Calculated properties

Crystal  Symmetry  System  Theory  Remark  Result
Sr$_{3}$Pt$_{4}$In$_{4}$  Immm, #71  (121) face  r2SCAN  -  surface formation energy 0.78 J m-2
CaAl12  I4/mmm  (101) surface  r2SCAN  -  surface formation energy 0.88 J m-2
Y$_{3}$Pd$_{2}$Au$_{3}$  P4/mmm, #123  -  r2SCAN  -  net spin moment 0.00 μ_B/atom
KBaGdMo3O12  C2  (100) surface  r2SCAN  -  surface formation energy 0.57 J m-2
PdGa3(NO2)4(NO3)16  C2  (110) surface  r²SCAN+rVV10  perhaps lowered by a distortion  surface formation energy 0.26 J m-2
Hf$_{3}$Ge$_{2}$  P4/mbm, #127  (100) face  r2SCAN  -  electron work function 3.74 eV
Zr$_{6}$O$_{2}$N  P$\bar{3}$1m, #162  (10$\bar{1}$1) face  r2SCAN  -  surface formation energy 1.96 J m-2
MnSb$_{2}$Se$_{4}$  C2/m, #12  -  r²SCAN+rVV10  -  modulus of rigidity 13 GPa; Young's modulus 33 GPa
AgSbSe  Pnma, #62  neutral Ag vacancy defect (Vac$_{Ag}$), Ag-rich conditions  r2SCAN  -  energy of formation 0.16 eV
GdUTe$_{6}$  Amm2, #38  -  r²SCAN+rVV10  -  exfoliation energy (E$_{exf}$) 23.6 meV/Å^2; E$_{exf}$ (no vdW term) 6.26 meV/Å^2
NpAl$_{2}$Ge  P4/mmm, #123  -  r2SCAN  -  formation energy -0.37 eV/atom
LiAlF$_{4}$  P2$_{1}$/c, #14  -  HSE06  -  computed band gap 10.28 eV